## AlCl3 on clean Co(0001), coverage 1.19 per nm², intact
r2SCAN+rVV10 results
remark: at best metastable, as a reacted form is lower in r2SCAN+rVV10
shortest interfacial Cl-Co bond, adsorbate Cl to substrate Co: 2.58 Å
shortest interfacial Al-Co bond, adsorbate Al to substrate Co: 2.28 Å
largest change in aluminum-chlorine bond length on adsorption: 0.129 Å